Simulation summary

crystal  symmetry  case  theory  result
Mg2Cd3Te5  R3m  +2% uniaxial strain along [0001], other dimensions held  r2SCAN meta-GGA  average nearest-neighbour interatomic distance 2.834 angstrom; minimum first-shell distance around Cd 2.849 angstrom; maximum first-shell bond length around cadmium 2.871 angstrom
In2GaSe2S  -  sheet, +1.5% uniaxial strain along a shortest lattice vector, other dimensions held  DFT (PBEsol)  average nearest-neighbour interatomic distance 2.519 angstrom; thickness between the outermost atoms 5.224 angstrom; minimum first-shell distance around In 2.553 angstrom; maximum first-shell bond length around indium 2.766 angstrom
monoclinic CuGaSeTe  Cc, monoclinic  (100)-plane biaxial strain: +2%, cell clamped out of plane  DFT (PBE)  average nearest-neighbour interatomic distance 2.526 angstrom; minimum first-shell distance around Cu 2.478 angstrom; maximum first-shell bond length around copper 2.626 angstrom
trigonal SnSi₅C₆  P3m1, trigonal  (0001)-plane biaxial strain: +2.25%, cell clamped out of plane  DFT (PBE)  average nearest-neighbour interatomic distance 1.920 angstrom; minimum first-shell distance around C 1.868 angstrom; maximum first-shell bond length around carbon 2.084 angstrom
cubic Sc₃InB  Pm3̄m, cubic  in the unit cell of Sc₃InN  DFT (PBEsol)  average nearest-neighbour interatomic distance 2.393 angstrom; average nearest-neighbor distance at the 6-coordinate B site 2.210 angstrom
Y₂OSe₂  -  sheet  DFT (PBE)  average nearest-neighbour interatomic distance 2.517 angstrom; thickness between the outermost atoms 12.40 angstrom; length of lattice vector a 3.907 angstrom; mean distance between the Y site and its first-shell neighbors 2.567 angstrom
Li2GeO3  Cmc21  -2.4% biaxial strain in the (001) plane, other dimensions held  DFT (PBEsol)  average nearest-neighbour interatomic distance 1.789 angstrom; minimum first-shell distance around Li 1.883 angstrom; maximum first-shell bond length around lithium 2.053 angstrom
rhombohedral GdScTe₂  R3̄m, rhombohedral  under uniaxial strain of +1.6% in the [11̄00] direction, other dimensions fixed  DFT (PBEsol)  average nearest-neighbour interatomic distance 2.963 angstrom; minimum first-shell distance around Gd 3.071 angstrom; maximum first-shell bond length around gadolinium 3.094 angstrom